{"formula": "LuRu", "sg": "Pm-3m", "xc": "HSEsol+SOC", "electronic density of states near the Fermi level (within about 0.2 eV) [states/eV per atom]": 0.473, "average electron speed at the Fermi level [10⁵ m/s]": 8.955}
{"formula": "PtTe4V", "sg": "P-3m1, No. 164", "xc": "rSCAN", "remark": "doubtful: it includes the strain energy of another functional's geometry", "enthalpy of formation [eV per atom]": -0.42}
{"formula": "CuNbPtRh", "sg": "I-4m2, No. 119", "xc": "SevenNet-0 (machine-learned potential)", "C44 [GPa]": 48.68, "ν_VRH": 0.413, "polycrystalline longitudinal sound velocity [km/s]": 4.444, "polycrystalline shear wave velocity [km/s]": 1.711, "θD from the mean sound velocity [K]": 234.7}
{"formula": "Cu3Ir4", "sg": "R3, No. 146", "case": "at p = 20 GPa", "xc": "DFT-r2SCAN", "electronic density of states near the Fermi level (within about 0.2 eV) [states/eV per atom]": 0.846}
{"formula": "As4Ga5P", "sg": "I-4m2, No. 119", "xc": "PET-OMAD-S (machine-learned potential)", "bulk modulus B0 [GPa]": 66}
{"formula": "GaN (gallium(III) nitride)", "sg": "R3m, No. 160", "case": "(0001) biaxial strain, ε∥ = +1.6%, ε⊥ = 0", "xc": "PET-MAD-S 1.6 (machine-learned potential)", "strain energy per atom [meV per atom]": 8.273, "mean in-plane normal stress in the tension-positive convention [GPa]": 7.098}
{"formula": "Cu4MgNb", "sg": "F-43m, No. 216", "xc": "r2SCAN-L", "remark": "doubtful: it includes the strain energy of another functional's geometry", "enthalpy of formation [eV per atom]": 0.08}
{"formula": "AuCuMgZn", "sg": "F-43m, No. 216", "xc": "WC", "enthalpy of formation [eV per atom]": -0.23}
{"formula": "Al2GaZr", "sg": "P4/mmm, No. 123", "xc": "optB86b-vdW", "atomic volume [Å^3/atom]": 17.1}
{"formula": "Hf2AgNi", "sg": "Amm2", "xc": "SevenNet-0 (machine-learned potential)", "isotropic shear modulus μ (Hill approximation) [GPa]": 25.87, "polycrystalline Young's modulus (Hill) [GPa]": 72.69, "ν_VRH": 0.405, "polycrystalline longitudinal sound velocity [km/s]": 3.676, "polycrystalline shear wave velocity [km/s]": 1.470, "θD from the mean sound velocity [K]": 188.7}
{"formula": "Mo3Co", "sg": "Pm-3n", "xc": "DFT-r2SCAN", "remark": "doubtful", "isotropic shear modulus μ (Hill approximation) [GPa]": 113.0, "polycrystalline Young's modulus (Hill) [GPa]": 295.0, "C11 [GPa]": 469.6, "C12 [GPa]": 144.5, "C44 [GPa]": 88.25, "ν_VRH": 0.306}
{"formula": "AgAu3Pd4Sc4", "sg": "Imm2, No. 44", "xc": "DFT-PBEsol", "atomic volume [Å^3/atom]": 17.1}
{"formula": "GaIn5P6", "sg": "P3m1, No. 156", "xc": "PET-MAD-S 1.6 (machine-learned potential)", "isotropic shear modulus μ (Hill approximation) [GPa]": 32.75, "polycrystalline Young's modulus (Hill) [GPa]": 84.43, "C11 [GPa]": 111.9, "C12 [GPa]": 49.55, "C13 [GPa]": 34.36, "C33 [GPa]": 140.4}
{"formula": "PdRuF6", "sg": "R-3", "case": "-0.5% biaxial strain in the (0001) plane", "xc": "DFT-r2SCAN", "strain perpendicular to the (0001) plane [%]": 0.458}
{"formula": "N9Sb", "sg": "R-3, No. 148", "case": "at p = 2 GPa", "xc": "HSE06+D3(BJ)", "atomic volume [Å^3/atom]": 13.2}
{"formula": "Au2SbSn", "sg": "R-3m, No. 166", "case": "ε_biax = +1.5% in the (11-20) plane", "xc": "DFT-PBEsol", "remark": "without LO-TO splitting", "highest optical phonon frequency at Γ [cm^-1]": 124}
{"formula": "AuCsMnTe2", "sg": "Cmme, No. 67", "xc": "DFT-HSE06", "remark": "not the ground state", "net magnetization [Bohr magnetons per atom]": 1.00}
{"formula": "Au2RuV", "sg": "P4/mmm, No. 123", "xc": "DFT-PBEsol", "electronic density of states near the Fermi level (within about 0.4 eV) [states/eV per atom]": 0.770, "spin polarisation near the Fermi level [%]": 64.59, "highest zone-center phonon frequency of the computed cell [cm^-1]": 233.1, "maximum local spin moment [μB]": 1.413}
{"formula": "SSb2Zr2", "sg": "I4/mmm, No. 139", "xc": "PET-MAD-S 1.6 (machine-learned potential)", "remark": "doubtful: it relaxed to a cell whose proportions differ from the given one's by over 8%", "atomic volume [Å^3/atom]": 39.5}
{"formula": "stannite copper manganese tin selenide", "sg": "I-42m, No. 121", "case": "ε_biax = -1% in the (001) plane", "xc": "DFT (LDA)", "net magnetization [Bohr magnetons per atom]": 0.61}
{"formula": "RhW", "sg": "Pmma, No. 51", "case": "ε_biax = +1.2% in the (010) plane", "xc": "MN15-L", "electronic density of states near the Fermi level (within about 0.2 eV) [states/eV per atom]": 0.734, "average electron speed at the Fermi level [10⁵ m/s]": 5.371}
{"formula": "OS5Sn4", "sg": "Cm, No. 8", "xc": "GW (G0W0 from HSE06)", "computed Eg [eV]": 2.14}
{"formula": "CaPdZn", "sg": "Imma, No. 74", "xc": "r2SCAN+rVV10+SOC", "electronic density of states near the Fermi level (within about 0.2 eV) [states/eV per atom]": 0.509}
{"formula": "AgAl3Fe2", "sg": "P4/mmm, No. 123", "xc": "DFT (LDA)", "net magnetization [Bohr magnetons per atom]": 0.10}
{"formula": "Pb3Rh2Sn", "sg": "Pn-3m, No. 224", "xc": "DFT-HSE06", "computed Eg [eV]": 0.00}
{"formula": "BaGe3Zn", "sg": "I4mm, No. 107", "xc": "DFT-PBEsol", "bulk modulus B0 [GPa]": 60}
{"formula": "F4O2Rb2Te", "sg": "I4/m, No. 87", "case": "[001] axis strained uniaxially by -1.6%", "xc": "DFT-HSE06", "computed Eg [eV]": 5.33}
{"formula": "KP2Pd2", "sg": "I4/mmm, No. 139", "xc": "BEEF-vdW", "C33 [GPa]": 40.32, "C44 [GPa]": 12.08, "ν_VRH": 0.266, "polycrystalline longitudinal sound velocity [km/s]": 3.577, "polycrystalline shear wave velocity [km/s]": 2.021, "θD from the mean sound velocity [K]": 237.9}
{"formula": "Bi2Ga7P3Sb2", "sg": "R3m, No. 160", "xc": "DFT-PBEsol", "C44 [GPa]": 25.99, "ν_VRH": 0.288, "polycrystalline longitudinal sound velocity [km/s]": 4.037, "polycrystalline shear wave velocity [km/s]": 2.202, "θD from the mean sound velocity [K]": 248.1}
{"formula": "Ga2AlN3", "sg": "I-4m2", "case": "-2.25% biaxial strain in the (110) plane, other dimensions held", "xc": "DFT-PBEsol", "ε(0)": 9.1}
{"formula": "CoNb5", "sg": "P4/mmm, No. 123", "xc": "r2SCAN+rVV10", "electronic density of states near the Fermi level (within about 0.4 eV) [states/eV per atom]": 1.053}
{"formula": "Rh2SnTi", "sg": "I4/mmm, No. 139", "xc": "PET-MAD-S 1.6 (machine-learned potential)", "wavenumber of the lowest-lying optical phonon at the Brillouin zone centre (negative if imaginary) [cm^-1]": 108.2}